Calculated properties

According to DFT (r2SCAN), scandium oxysulfide (space group P63/mmc, #194) has an electronic contribution to the dielectric constant of 5.81, a lattice contribution to the permittivity ε_latt of 10.9, a RI of 2.41, a birefringence of 0.001, an electronic zero-frequency reflectivity R(0) of 0.171 and an electronic polarisability of 9.94 Å³ per formula unit.
According to DFT (PBEsol), fct CoPt has an electronic mean free path λ at room temperature weighted by contribution to the current of 32 nm and a current spin polarization (majority spin positive) of 69 %.
At the r2SCAN+U level, FeInTeO6 (space group P42nm, #102) shows an rms vibrational amplitude of oxygen in the c direction at 298 K of 0.066 Å and an rms thermal displacement of O atoms normal to the c axis at 298 K of 0.081 Å.
At the DFT (r2SCAN) level, CaYCuTeS2 (space group Cmcm) shows a maximum phonon wavenumber of 313 cm-1, a highest zone-center longitudinal optical phonon frequency of 313 cm-1, a phonon band centre of 163 cm-1, a Debye temperature θD from the average phonon frequency of 313 K, a width of the widest forbidden frequency range between phonon bands of 0 cm-1 and a zero-point energy (ZPE) of 30.3 meV/atom.